Simulation summary

* PbSi3 [C2/m]: BLYP (remark: doubtful) density of states within about 0.2 eV of the Fermi level 0.039 states/eV per atom